Relaxed structures from a DFT study of Zr on B's site in free-standing monolayer h-BN

They can include metastable forms and reference structures, such as a clean host or a free molecule. Learned potentials proposed many of the starting structures, and made any amorphous part.

A slab (B80N81Zr, charge -1, net moment 2 μB), relaxed in r2SCAN+rVV10:
162
Lattice="22.4948 0 0 -11.2474 19.4811 0 0 0 16" pbc="T T F"
N -1.25 7.938 6.84
N 1.25 7.938 6.842
B -4.998 8.658 6.846
B -2.499 8.657 6.821
B 0 8.657 6.814
B 2.499 8.657 6.825
N -4.999 10.101 6.818
N -2.5 10.102 6.78
N 0 10.102 6.768
N 2.5 10.102 6.784
N 5 10.101 6.824
B -6.249 10.824 6.847
B -3.75 10.823 6.792
B -1.25 10.823 6.763
B 1.25 10.823 6.765
B 3.75 10.823 6.797
N -3.75 12.266 6.786
N -1.25 12.267 6.75
N 1.25 12.267 6.752
N 3.75 12.266 6.791
B -5 12.989 6.83
B -2.5 12.988 6.771
B 0 12.988 6.752
B 2.501 12.989 6.774
B 5.001 12.989 6.836
N -2.5 14.431 6.784
N 0 14.431 6.762
N 2.5 14.431 6.787
B -3.751 15.154 6.835
B -1.25 15.153 6.782
B 1.251 15.153 6.784
B 3.752 15.154 6.838
N -1.25 16.596 6.808
N 1.251 16.596 6.81
B 0 17.317 6.822
B 9.996 -0.001 6.88
B 12.499 -0.001 6.881
N 9.996 1.442 6.905
N 12.499 1.442 6.904
B 8.743 2.162 6.943
B 11.248 2.163 6.907
B 13.753 2.162 6.942
N 8.746 3.606 6.944
N 11.248 3.606 6.914
N 13.749 3.606 6.943
B 9.996 4.327 6.922
B 12.499 4.327 6.921
N 7.497 5.77 6.934
N 9.997 5.771 6.913
N 12.498 5.771 6.912
N 14.998 5.77 6.93
B -3.748 6.493 6.926
B -1.249 6.493 6.931
B 1.249 6.493 6.933
B 3.748 6.493 6.93
B 6.245 6.49 6.924
B 8.746 6.492 6.913
B 11.248 6.492 6.908
B 13.749 6.492 6.91
B 16.25 6.49 6.919
N -3.75 7.938 6.853
N 3.75 7.938 6.858
N 6.248 7.935 6.879
N 8.748 7.936 6.897
N 11.248 7.936 6.904
N 13.747 7.936 6.893
N 16.247 7.935 6.874
B 4.999 8.658 6.852
B 7.497 8.658 6.883
B 9.997 8.659 6.906
B 12.498 8.659 6.904
B 14.998 8.658 6.878
N 7.499 10.101 6.877
N 9.998 10.101 6.922
N 12.497 10.101 6.919
N 14.996 10.101 6.871
B 6.249 10.824 6.853
B 8.749 10.827 6.916
B 11.248 10.827 6.949
B 13.746 10.826 6.912
N -6.248 12.265 6.857
N 6.249 12.265 6.863
B -7.499 12.989 6.928
B 7.499 12.989 6.933
N -4.999 14.43 6.857
N 5 14.431 6.862
B -6.251 15.154 6.948
N -3.75 16.595 6.87
N 3.75 16.595 6.873
B -2.502 17.317 6.853
B 2.503 17.317 6.855
N -2.5 18.76 6.888
N 0 18.76 6.853
N 2.501 18.76 6.889
B 7.494 -0.001 6.958
B 15.002 -0.001 6.959
N 7.494 1.442 6.984
N 15.001 1.442 6.983
N 6.246 3.606 7.034
N 16.249 3.606 7.032
B 7.493 4.325 6.969
B 15.002 4.325 6.967
B 17.504 4.322 7.05
N -2.502 5.778 6.973
N 0 5.778 6.987
N 2.502 5.778 6.976
N 4.997 5.769 6.962
N 17.498 5.77 6.958
N 8.749 12.267 6.956
N 11.248 12.266 7.012
N 13.746 12.267 6.952
B 10 12.995 7.039
B 12.496 12.995 7.037
N -7.496 14.425 6.981
N 7.496 14.426 6.986
B 6.251 15.154 6.952
N -6.246 16.593 7.012
N 6.247 16.593 7.015
B -5.002 17.317 6.961
B 5.003 17.317 6.963
N -4.997 18.759 7.006
N 4.998 18.759 7.007
B 6.237 2.16 7.064
B 16.258 2.16 7.063
B -2.5 4.336 7.121
B 2.5 4.336 7.124
B 4.991 4.322 7.052
B -8.744 15.148 7.124
B 8.745 15.149 7.127
B -6.25 19.478 7.147
B 6.251 19.478 7.148
N 4.995 1.442 7.176
N 17.5 1.443 7.176
N -1.26 3.636 7.245
N 1.259 3.635 7.246
N 3.747 3.606 7.164
N 18.747 3.607 7.162
B 0 4.337 7.165
N 9.999 14.429 7.154
N 12.496 14.429 7.152
B -7.496 17.314 7.185
B 7.497 17.315 7.185
B 3.731 2.156 7.299
B 18.763 2.156 7.3
B 11.248 15.164 7.284
N -8.733 16.572 7.252
N 8.735 16.574 7.253
N -7.48 18.755 7.269
N 7.482 18.756 7.268
N 11.248 16.582 7.546
N 2.5 1.447 7.552
N 19.994 1.449 7.554
B -1.246 2.219 7.597
B 1.243 2.217 7.598
B -9.955 17.291 7.596
B 9.958 17.296 7.594
B -8.725 19.45 7.602
B 8.728 19.451 7.599
N -0.002 1.648 7.965
N -9.846 18.655 7.959
N 9.852 18.661 7.951
Zr 0.009 0.024 9.25

A slab (B80N81Zr, charge -1, net moment 2 μB), relaxed in HSE06:
162
Lattice="22.4557 0 0 -11.2278 19.4472 0 0 0 16" pbc="T T F"
N -1.248 12.245 6.737
N 1.248 12.245 6.739
B 0 12.966 6.739
N 0 14.406 6.747
N -3.743 7.924 6.844
N -1.248 7.924 6.832
N 1.248 7.924 6.834
N 3.743 7.923 6.849
B -4.989 8.642 6.837
B -2.495 8.642 6.812
B 0 8.641 6.805
B 2.495 8.642 6.816
B 4.989 8.642 6.843
N -4.991 10.084 6.808
N -2.495 10.084 6.77
N 0 10.084 6.758
N 2.496 10.084 6.773
N 4.991 10.084 6.814
B -6.238 10.805 6.838
B -3.743 10.804 6.781
B -1.248 10.804 6.752
B 1.248 10.804 6.754
B 3.743 10.804 6.786
B 6.238 10.805 6.844
N -6.238 12.244 6.848
N -3.743 12.245 6.774
N 3.744 12.245 6.779
B -4.992 12.967 6.82
B -2.496 12.966 6.758
B 2.497 12.966 6.761
B 4.992 12.967 6.825
N -4.991 14.406 6.845
N -2.496 14.406 6.77
N 2.496 14.406 6.773
B -3.745 15.128 6.822
B -1.248 15.127 6.768
B 1.249 15.127 6.769
B 3.746 15.128 6.825
N -1.248 16.567 6.793
N 1.248 16.567 6.794
B -2.498 17.287 6.839
B 0 17.287 6.807
B 2.498 17.287 6.841
N 0 18.727 6.838
B 7.481 -0.001 6.945
B 9.979 -0.001 6.866
B 12.477 -0.001 6.867
B 14.975 -0.001 6.946
N 9.979 1.44 6.892
N 12.477 1.44 6.892
B 8.727 2.158 6.931
B 11.228 2.159 6.894
B 13.729 2.158 6.93
N 8.731 3.6 6.934
N 11.228 3.6 6.904
N 13.725 3.6 6.932
B 9.978 4.319 6.912
B 12.477 4.319 6.911
N 7.483 5.76 6.925
N 9.98 5.761 6.904
N 12.476 5.761 6.903
N 14.972 5.761 6.921
B -3.741 6.481 6.919
B -1.247 6.481 6.925
B 1.247 6.481 6.928
B 3.741 6.481 6.923
B 6.233 6.478 6.915
B 8.73 6.481 6.905
B 11.228 6.481 6.899
B 13.725 6.481 6.902
B 16.222 6.479 6.911
N 6.237 7.921 6.871
N 8.732 7.922 6.889
N 11.228 7.923 6.897
N 13.723 7.922 6.886
N 16.219 7.922 6.865
B 7.484 8.643 6.875
B 9.98 8.645 6.898
B 12.476 8.645 6.897
B 14.972 8.643 6.87
N 7.486 10.084 6.869
N 9.98 10.085 6.915
N 12.475 10.085 6.913
N 14.97 10.084 6.864
B 8.734 10.809 6.91
B 11.228 10.809 6.943
B 13.722 10.809 6.906
N 6.238 12.245 6.854
N 8.734 12.247 6.95
N 13.721 12.247 6.946
B -7.486 12.967 6.92
B 7.486 12.967 6.925
N 4.991 14.406 6.85
B -6.24 15.128 6.938
B 6.24 15.128 6.943
N -3.743 16.567 6.856
N 3.744 16.567 6.859
B -4.994 17.287 6.949
N -2.496 18.727 6.874
N 2.496 18.727 6.875
N 7.481 1.44 6.972
N 14.975 1.44 6.971
N 6.235 3.6 7.024
N 16.221 3.6 7.021
B 4.981 4.314 7.045
B 7.479 4.318 6.96
B 14.976 4.318 6.957
B 17.474 4.315 7.041
N -2.497 5.767 6.967
N 0 5.767 6.984
N 2.497 5.767 6.971
N 4.988 5.759 6.955
N 17.468 5.759 6.95
N 11.228 12.246 7.007
B 9.982 12.974 7.035
B 12.474 12.974 7.033
N -7.483 14.401 6.973
N 7.483 14.402 6.979
N -6.235 16.564 7.003
N 6.236 16.565 7.006
B 4.994 17.287 6.952
N -4.989 18.726 6.994
N 4.989 18.727 6.995
B 6.226 2.156 7.054
B 16.23 2.157 7.052
B -2.495 4.328 7.117
B 2.494 4.327 7.121
B -8.729 15.123 7.12
B 8.729 15.124 7.124
B -6.239 19.444 7.139
B 6.239 19.444 7.139
N 4.986 1.44 7.168
N 17.47 1.44 7.167
N -1.257 3.628 7.245
N 1.257 3.627 7.248
N 3.74 3.599 7.158
N 18.715 3.6 7.155
B 0 4.328 7.165
N 9.982 14.406 7.152
N 12.474 14.406 7.15
B -7.483 17.284 7.18
B 7.483 17.285 7.183
B 3.724 2.151 7.294
B 18.731 2.152 7.293
B 11.228 15.14 7.285
N -8.717 16.544 7.252
N 8.719 16.546 7.255
N -7.466 18.723 7.266
N 7.467 18.723 7.266
N 2.496 1.444 7.552
N 19.958 1.445 7.552
B -1.242 2.213 7.601
B 1.239 2.212 7.602
N 11.228 16.556 7.553
B -9.936 17.263 7.604
B 9.937 17.266 7.605
B -8.707 19.417 7.607
B 8.708 19.417 7.607
N -0.002 1.643 7.974
N -9.822 18.623 7.977
N 9.825 18.627 7.975
Zr 0.006 0.017 9.263

A slab (B80N81Zr, charge -2, net moment 1 μB), relaxed in r2SCAN+rVV10:
162
Lattice="22.4948 0 0 -11.2474 19.4811 0 0 0 16" pbc="T T F"
N -1.249 12.266 6.749
N -3.751 7.938 6.833
N -1.25 7.938 6.842
N 16.245 7.935 6.847
B -5 8.658 6.82
B -2.499 8.657 6.81
B 0 8.657 6.828
N -5 10.101 6.791
N -2.499 10.101 6.767
N 0.001 10.101 6.779
N 2.5 10.101 6.816
N 14.995 10.101 6.847
B -6.249 10.822 6.82
B -3.749 10.823 6.771
B -1.249 10.823 6.761
B 1.251 10.823 6.786
B 3.75 10.824 6.835
N -6.248 12.263 6.832
N -3.749 12.266 6.767
N 1.252 12.267 6.773
N 3.751 12.267 6.829
B -5 12.988 6.81
B -2.499 12.988 6.762
B 0.002 12.988 6.762
B 2.502 12.989 6.803
N -4.998 14.429 6.843
N -2.499 14.431 6.78
N 0.002 14.432 6.773
N 2.502 14.432 6.817
B -3.75 15.153 6.828
B -1.249 15.153 6.787
B 1.253 15.153 6.804
N -1.249 16.596 6.818
N 1.252 16.596 6.83
B 0.001 17.317 6.836
B 9.996 -0.001 6.897
B 12.499 -0.001 6.896
N 9.994 1.442 6.924
N 12.497 1.443 6.916
B 11.245 2.162 6.92
B 13.75 2.163 6.947
N 11.244 3.606 6.925
N 13.746 3.607 6.94
B 9.993 4.326 6.94
B 12.496 4.327 6.922
N 9.994 5.77 6.93
N 12.495 5.771 6.909
N 14.996 5.771 6.913
N 17.495 5.771 6.938
B -3.751 6.495 6.909
B -1.251 6.494 6.939
B 8.743 6.491 6.94
B 11.244 6.492 6.913
B 13.746 6.492 6.897
B 16.247 6.491 6.896
N 1.25 7.937 6.871
N 3.748 7.936 6.901
N 6.246 7.934 6.922
N 8.745 7.935 6.924
N 11.245 7.935 6.908
N 13.745 7.936 6.877
B 2.499 8.657 6.86
B 4.997 8.657 6.895
B 7.495 8.657 6.918
B 9.995 8.658 6.921
B 12.495 8.658 6.896
B 14.995 8.658 6.854
N 4.999 10.101 6.866
N 7.498 10.101 6.913
N 9.997 10.101 6.937
N 12.496 10.101 6.911
B 6.249 10.825 6.894
B 8.748 10.827 6.944
B 13.745 10.825 6.895
N 6.25 12.267 6.906
N 13.746 12.266 6.937
B -7.498 12.985 6.908
B 5.002 12.991 6.878
N 5.002 14.432 6.904
B -6.248 15.151 6.938
B 3.754 15.155 6.874
N -3.749 16.595 6.872
N 3.752 16.596 6.905
B -2.501 17.317 6.862
B 2.504 17.317 6.88
N -2.501 18.759 6.903
N 0 18.76 6.869
N 2.501 18.76 6.909
B 15.001 -0.001 6.976
N 7.491 1.441 7.013
N 14.999 1.443 6.989
B 8.74 2.161 6.968
N 8.743 3.605 6.971
N 16.246 3.608 7.021
B 7.489 4.324 7.005
B 14.999 4.327 6.955
B 17.499 4.326 7.036
N -2.504 5.78 6.968
N -0.002 5.778 7.016
N 2.498 5.774 7.025
N 4.993 5.766 7.012
N 7.494 5.769 6.971
B 1.248 6.493 6.968
B 3.745 6.491 6.978
B 6.242 6.488 6.967
B 11.246 10.826 6.953
N 8.75 12.268 6.987
N 11.247 12.265 7.018
B 7.5 12.992 6.973
B 12.496 12.992 7.034
N -7.493 14.422 6.967
N 7.5 14.43 7.03
B 6.253 15.156 6.995
N -6.244 16.59 7.016
B -5 17.316 6.969
B 5.005 17.318 6.996
N -4.997 18.758 7.026
N 4.999 18.761 7.032
B -3.753 19.479 6.979
B 6.234 2.159 7.102
B 16.254 2.163 7.062
N 6.242 3.604 7.076
B -2.506 4.342 7.124
B 4.986 4.319 7.101
B 10 12.995 7.059
B -8.74 15.14 7.122
N 6.25 16.596 7.054
B 17.499 -0.001 7.164
N 4.989 1.439 7.218
N 17.498 1.446 7.179
N 3.741 3.601 7.218
N 18.743 3.611 7.157
B -0.004 4.341 7.205
B 2.495 4.333 7.18
N 10.001 14.431 7.176
N 12.499 14.426 7.155
B 8.749 15.155 7.162
B -7.49 17.308 7.204
B 7.502 17.318 7.216
B -6.247 19.475 7.18
B 3.725 2.151 7.346
B 18.755 2.163 7.301
N -1.266 3.642 7.268
N 1.252 3.631 7.308
B 11.251 15.161 7.298
N -8.726 16.563 7.265
N 8.743 16.583 7.284
N -7.476 18.75 7.307
N 7.485 18.761 7.286
N 2.488 1.437 7.602
N 19.988 1.457 7.564
B -1.265 2.235 7.63
N 11.256 16.581 7.561
B -9.945 17.268 7.626
B 9.972 17.313 7.592
B 8.733 19.46 7.593
B 1.233 2.216 7.665
B -8.712 19.441 7.663
N 9.883 18.693 7.908
N -0.029 1.664 8.038
N -9.822 18.624 8.033
Zr 0.046 0.024 9.251

A slab (B80N81Zr, charge -2, net moment 3 μB), relaxed in r2SCAN+rVV10:
162
Lattice="22.4948 0 0 -11.2474 19.4811 0 0 0 16" pbc="T T F"
N -1.25 12.267 6.74
N 1.25 12.267 6.74
B 0 12.988 6.741
N -3.75 7.937 6.848
N -1.25 7.937 6.834
N 1.25 7.937 6.834
N 3.75 7.937 6.849
B -4.998 8.657 6.841
B -2.499 8.657 6.814
B 0 8.657 6.805
B 2.499 8.657 6.815
B 4.999 8.657 6.842
N -4.999 10.101 6.812
N -2.5 10.101 6.771
N 0 10.101 6.757
N 2.5 10.101 6.772
N 5 10.101 6.813
B -6.249 10.823 6.842
B -3.75 10.823 6.784
B -1.25 10.823 6.752
B 1.25 10.823 6.753
B 3.75 10.823 6.785
B 6.249 10.824 6.843
N -3.75 12.266 6.779
N 3.75 12.266 6.779
B -5.001 12.989 6.827
B -2.501 12.989 6.762
B 2.501 12.989 6.763
B 5.001 12.989 6.827
N -2.5 14.431 6.778
N 0 14.432 6.752
N 2.501 14.431 6.778
B -3.752 15.154 6.832
B -1.251 15.153 6.775
B 1.251 15.153 6.775
B 3.752 15.154 6.832
N -1.25 16.596 6.804
N 1.251 16.596 6.804
B 0 17.317 6.818
B 9.996 -0.001 6.88
B 12.499 -0.001 6.88
N 9.996 1.442 6.905
N 12.499 1.442 6.905
B 8.742 2.162 6.944
B 11.247 2.162 6.907
B 13.753 2.162 6.944
N 8.746 3.606 6.944
N 11.247 3.606 6.914
N 13.749 3.606 6.944
B 9.996 4.326 6.921
B 12.499 4.326 6.92
N 7.497 5.77 6.931
N 9.997 5.77 6.91
N 12.498 5.771 6.91
N 14.998 5.77 6.93
B -3.748 6.493 6.925
B -1.249 6.493 6.929
B 1.249 6.493 6.93
B 3.748 6.493 6.926
B 6.245 6.49 6.919
B 8.746 6.491 6.909
B 11.247 6.492 6.904
B 13.749 6.492 6.908
B 16.25 6.49 6.918
N 6.248 7.935 6.872
N 8.748 7.935 6.891
N 11.247 7.936 6.9
N 13.747 7.935 6.89
N 16.247 7.935 6.871
B 7.497 8.658 6.875
B 9.997 8.659 6.9
B 12.498 8.659 6.9
B 14.997 8.658 6.874
N 7.499 10.101 6.869
N 9.998 10.101 6.916
N 12.497 10.101 6.916
N 14.996 10.101 6.868
B 8.749 10.826 6.91
B 11.247 10.826 6.946
B 13.746 10.826 6.91
N -6.249 12.265 6.854
N 6.249 12.265 6.855
B -7.499 12.989 6.928
B 7.499 12.989 6.928
N -5 14.431 6.856
N 5 14.431 6.856
N -3.75 16.595 6.87
N 3.751 16.596 6.87
B -2.502 17.317 6.852
B 2.502 17.317 6.852
N -2.501 18.76 6.889
N 0 18.76 6.851
N 2.501 18.76 6.888
B 7.494 -0.001 6.962
B 15.001 -0.001 6.961
N 7.493 1.442 6.987
N 15.002 1.442 6.987
N 6.246 3.606 7.037
N 16.249 3.606 7.035
B 7.493 4.325 6.969
B 15.002 4.325 6.968
N -2.502 5.777 6.974
N 0 5.778 6.988
N 2.502 5.777 6.975
N 4.997 5.769 6.96
N 17.498 5.769 6.959
N 8.75 12.267 6.952
N 11.248 12.266 7.011
N 13.746 12.267 6.951
B 10 12.994 7.038
B 12.495 12.994 7.038
N -7.496 14.426 6.984
N 7.497 14.426 6.985
B -6.251 15.154 6.95
B 6.251 15.154 6.95
N -6.247 16.593 7.018
N 6.247 16.593 7.018
B -5.003 17.317 6.965
B 5.003 17.317 6.965
N -4.998 18.759 7.012
N 4.999 18.759 7.011
B 6.237 2.16 7.069
B 16.258 2.16 7.068
B -2.5 4.337 7.128
B 2.5 4.336 7.129
B 4.991 4.322 7.055
B 17.504 4.322 7.053
B -8.744 15.148 7.131
B 8.744 15.148 7.131
N 4.994 1.443 7.186
N 17.501 1.443 7.184
N 3.747 3.606 7.171
N 18.748 3.606 7.169
B 0 4.338 7.173
N 9.999 14.429 7.158
N 12.496 14.429 7.158
B -7.496 17.313 7.195
B 7.496 17.314 7.195
B -6.25 19.478 7.157
B 6.251 19.478 7.156
B 3.732 2.156 7.311
B 18.763 2.156 7.31
N -1.26 3.636 7.256
N 1.26 3.635 7.257
B 11.248 15.162 7.292
N -8.734 16.572 7.264
N 8.734 16.573 7.263
N -7.481 18.755 7.282
N 7.482 18.756 7.28
N 2.499 1.448 7.569
N 19.995 1.448 7.569
B -1.246 2.221 7.614
B 1.245 2.221 7.615
N 11.248 16.581 7.559
B -9.956 17.291 7.609
B 9.956 17.292 7.609
B -8.725 19.451 7.617
B 8.726 19.451 7.616
N -0.001 1.653 7.989
N -9.848 18.656 7.974
N 9.849 18.657 7.972
Zr 0.002 0.024 9.26

A slab (B80N81Zr, charge -2, net moment 1 μB), relaxed in HSE06:
162
Lattice="22.4557 0 0 -11.2278 19.4472 0 0 0 16" pbc="T T F"
N 0 10.083 6.747
B -1.248 10.803 6.741
B 1.248 10.803 6.744
N -1.248 12.245 6.725
N 1.248 12.245 6.729
B -2.497 12.966 6.747
B 0 12.965 6.727
N 0 14.406 6.736
N -3.743 7.923 6.842
N -1.248 7.923 6.828
N 1.248 7.923 6.83
N 3.743 7.923 6.846
B -4.991 8.641 6.835
B -2.495 8.641 6.807
B 0 8.64 6.799
B 2.495 8.641 6.811
B 4.991 8.642 6.841
N -4.991 10.083 6.803
N -2.496 10.083 6.76
N 2.496 10.083 6.766
N 4.991 10.084 6.811
B -6.24 10.804 6.834
B -3.744 10.803 6.773
B 3.744 10.804 6.781
B 6.239 10.804 6.843
N -6.238 12.244 6.842
N -3.744 12.245 6.764
N 3.744 12.245 6.773
B -4.993 12.966 6.812
B 2.497 12.966 6.754
B 4.993 12.967 6.823
N -4.991 14.406 6.838
N -2.496 14.406 6.76
N 2.496 14.406 6.767
B -3.746 15.128 6.814
B -1.249 15.127 6.758
B 1.249 15.127 6.762
B 3.746 15.128 6.824
N -1.248 16.567 6.786
N 1.249 16.567 6.79
B -2.498 17.288 6.834
B 0 17.288 6.803
B 2.498 17.288 6.841
N 0 18.727 6.837
B 7.481 0 6.946
B 9.979 0.001 6.867
B 12.477 0.001 6.87
N 9.979 1.44 6.895
N 12.477 1.44 6.897
B 8.727 2.159 6.935
B 11.228 2.16 6.899
B 13.728 2.159 6.938
N 8.73 3.6 6.938
N 11.228 3.6 6.91
N 13.725 3.6 6.94
B 9.979 4.32 6.917
B 12.477 4.32 6.918
N 7.483 5.76 6.929
N 9.98 5.761 6.91
N 12.476 5.761 6.91
N 14.972 5.76 6.928
B -3.742 6.481 6.921
B -1.247 6.48 6.927
B 1.247 6.48 6.928
B 3.742 6.48 6.924
B 6.234 6.478 6.917
B 8.731 6.481 6.908
B 11.228 6.481 6.905
B 13.724 6.481 6.907
B 16.221 6.478 6.915
N 6.237 7.921 6.871
N 8.732 7.922 6.893
N 11.228 7.923 6.902
N 13.723 7.922 6.89
N 16.219 7.921 6.866
B 7.485 8.642 6.876
B 9.98 8.644 6.902
B 12.475 8.644 6.9
B 14.97 8.642 6.871
N 7.486 10.084 6.87
N 9.981 10.085 6.918
N 12.475 10.085 6.915
N 14.97 10.084 6.863
B 8.734 10.808 6.912
B 11.228 10.808 6.946
B 13.721 10.807 6.906
N 6.238 12.245 6.853
N 13.721 12.247 6.946
B -7.487 12.966 6.918
B 7.487 12.967 6.929
N 4.991 14.406 6.85
B -6.241 15.128 6.936
B 6.241 15.128 6.948
N -3.744 16.567 6.851
N 3.744 16.567 6.861
B -4.994 17.288 6.949
N -2.496 18.727 6.872
N 2.497 18.727 6.878
B 14.975 0 6.954
N 7.48 1.44 6.975
N 14.975 1.44 6.98
N 6.234 3.599 7.029
N 16.221 3.6 7.031
B 4.982 4.314 7.049
B 7.48 4.318 6.964
B 14.975 4.318 6.965
N -2.497 5.766 6.971
N 0 5.766 6.987
N 2.497 5.766 6.973
N 4.988 5.758 6.957
N 17.468 5.759 6.955
N 8.735 12.247 6.953
N 11.228 12.246 7.01
B 9.983 12.973 7.04
B 12.473 12.973 7.036
N -7.484 14.402 6.973
N 7.484 14.402 6.984
N -6.236 16.564 7.003
N 6.236 16.565 7.015
B 4.995 17.288 6.959
N -4.989 18.727 6.996
N 4.99 18.727 7.005
B 6.226 2.157 7.059
B 16.229 2.157 7.063
B -2.495 4.327 7.127
B 2.495 4.327 7.127
B 17.474 4.314 7.05
B -8.729 15.122 7.124
B 8.73 15.123 7.133
B -6.239 19.444 7.145
N 4.985 1.44 7.175
N 17.47 1.44 7.181
N 3.74 3.599 7.165
N 18.715 3.599 7.167
B 0 4.328 7.173
N 9.982 14.406 7.16
N 12.474 14.406 7.155
B -7.483 17.284 7.186
B 7.483 17.284 7.196
B 6.239 19.444 7.153
B 3.724 2.151 7.302
B 18.731 2.152 7.307
N -1.257 3.628 7.257
N 1.257 3.627 7.257
B 11.228 15.139 7.294
N -8.718 16.544 7.26
N 8.719 16.546 7.268
N -7.466 18.723 7.274
N 7.467 18.723 7.282
N 2.496 1.444 7.564
N 19.959 1.445 7.57
B -1.242 2.214 7.617
B 1.24 2.213 7.615
N 11.229 16.556 7.565
B -9.935 17.262 7.616
B 9.938 17.265 7.619
B -8.706 19.416 7.619
B 8.708 19.417 7.624
N -0.001 1.646 7.992
N -9.821 18.622 7.992
N 9.825 18.626 7.993
Zr 0.008 0.018 9.275

A slab (B80N81Zr, charge +1), relaxed in rev-vdW-DF2:
162
Lattice="22.5838 0 0 -11.2919 19.5581 0 0 0 16" pbc="T T F"
N 10.037 1.45 6.944
N 12.547 1.45 6.944
B 11.292 2.175 6.924
N 8.782 3.623 6.947
N 11.292 3.623 6.902
N 13.802 3.623 6.947
B 10.038 4.347 6.909
B 12.546 4.347 6.908
N 7.528 5.794 6.949
N 10.037 5.795 6.897
N 12.547 5.795 6.896
N 15.056 5.794 6.948
B 8.784 6.519 6.91
B 11.292 6.519 6.892
B 13.8 6.519 6.909
N 6.274 7.967 6.947
N 8.783 7.968 6.904
N 11.292 7.968 6.898
N 13.801 7.968 6.903
N 16.31 7.967 6.946
B 7.529 8.692 6.924
B 10.038 8.692 6.908
B 12.546 8.692 6.908
B 15.054 8.692 6.923
N 7.529 10.141 6.939
N 10.038 10.142 6.94
N 12.546 10.142 6.941
N 15.054 10.141 6.94
B 10.039 0.002 6.965
B 12.545 0.002 6.966
N 7.527 1.451 7.049
N 15.057 1.451 7.05
B 8.784 2.175 6.974
B 13.8 2.175 6.974
B 7.53 4.348 6.987
B 15.053 4.348 6.986
B 6.276 6.519 6.978
B 16.308 6.519 6.977
N -3.766 7.969 7.011
N 3.766 7.969 7.012
B -2.511 8.695 7.015
B 0 8.695 7.035
B 2.511 8.695 7.016
B 5.021 8.693 6.969
B 17.563 8.693 6.968
N -5.02 10.141 6.959
N -2.51 10.141 6.982
N 0 10.141 6.989
N 2.51 10.141 6.983
N 5.02 10.141 6.96
B -6.274 10.863 6.961
B -3.765 10.865 6.97
B -1.255 10.866 6.975
B 1.255 10.866 6.976
B 3.765 10.865 6.971
B 6.274 10.863 6.961
B 8.784 10.864 6.965
B 11.292 10.863 6.974
B 13.8 10.864 6.965
N -6.274 12.312 6.999
N -3.765 12.314 6.978
N -1.255 12.314 6.962
N 1.255 12.314 6.962
N 3.765 12.314 6.979
N 6.274 12.312 6.998
N 8.785 12.315 7.033
N 13.799 12.314 7.035
B -5.018 13.036 7.006
B -2.509 13.038 6.974
B 0 13.039 6.959
B 2.509 13.038 6.974
B 5.018 13.036 7.006
N -5.018 14.486 7.049
N -2.51 14.488 6.987
N 0 14.488 6.961
N 2.51 14.488 6.987
N 5.018 14.486 7.048
B -3.761 15.211 7.028
B -1.254 15.212 6.974
B 1.254 15.212 6.974
B 3.761 15.211 7.028
N -1.255 16.662 6.979
N 1.255 16.662 6.98
B -2.506 17.386 7.01
B 0 17.386 6.97
B 2.506 17.386 7.01
N -2.508 18.835 7.006
N 0 18.835 6.959
N 2.508 18.835 7.006
B 7.536 0.003 7.063
B 15.048 0.003 7.063
B 6.279 2.178 7.129
B 16.305 2.178 7.129
N 6.274 3.623 7.083
N 16.309 3.623 7.082
B 5.025 4.349 7.132
B 17.559 4.349 7.131
N 5.02 5.793 7.054
N 17.564 5.793 7.053
B -1.258 6.528 7.139
B 1.258 6.528 7.139
B 3.77 6.525 7.07
B 18.814 6.525 7.068
N -1.256 7.969 7.059
N 1.256 7.969 7.06
N 11.292 12.314 7.062
B 7.526 13.031 7.05
B 10.038 13.033 7.109
B 12.546 13.032 7.11
B 15.058 13.031 7.052
N -7.525 14.48 7.134
N 7.525 14.48 7.133
B -6.268 15.205 7.124
B 6.268 15.205 7.123
N -3.763 16.661 7.051
N 3.763 16.661 7.052
B -5.01 17.384 7.129
B 5.01 17.384 7.128
N -5.01 18.835 7.145
N 5.01 18.835 7.146
N -2.514 5.802 7.153
N 0 5.802 7.208
N 2.514 5.802 7.155
N 10.039 14.484 7.25
N -6.267 16.657 7.194
N 6.267 16.657 7.193
B 5.044 0.003 7.269
B 17.54 0.003 7.269
N 5.022 1.452 7.271
N 17.562 1.452 7.271
N 3.768 3.623 7.275
N 18.815 3.623 7.274
B 2.525 4.367 7.277
B 20.059 4.367 7.276
N 12.545 14.484 7.251
B 8.773 15.189 7.254
B 13.811 15.189 7.255
B -7.507 17.373 7.343
B 7.507 17.373 7.342
B 3.777 2.181 7.389
B 18.807 2.181 7.389
N -1.268 3.651 7.424
N 1.268 3.651 7.425
B 0 4.371 7.357
B 11.292 15.197 7.367
N -8.764 16.635 7.406
N 8.764 16.635 7.404
N -7.496 18.831 7.414
N 7.496 18.831 7.413
N 2.518 1.453 7.646
N 20.066 1.453 7.645
N 11.292 16.651 7.628
B -1.284 2.242 7.69
B 1.284 2.242 7.691
B -9.992 17.325 7.674
B 9.993 17.325 7.673
B -8.708 19.549 7.683
B 8.708 19.548 7.682
N 0 1.635 8.039
N -9.876 18.739 8.027
N 9.876 18.739 8.027
Zr 11.292 19.552 9.108
